## NiSn (space group Pnma), -2.25% uniaxial strain along [001]
DFT (PBEsol) results
lattice parameter a: 5.932 angstrom
unit-cell edge length b: 3.831 angstrom
c-axis length: 5.656 angstrom
D$_{calc}$: 9.169 g cm⁻³
⟨d$_{NN}$⟩: 2.533 angstrom
minimum first-shell coordination distance d$_{min}$ of Sn: 2.533 angstrom

## Sr2ZrHfO6 (space group Fm-3m)
r2SCAN meta-GGA results
lattice parameter a: 8.256 angstrom
D$_{calc}$: 6.385 g cm⁻³
⟨d$_{NN}$⟩: 2.228 angstrom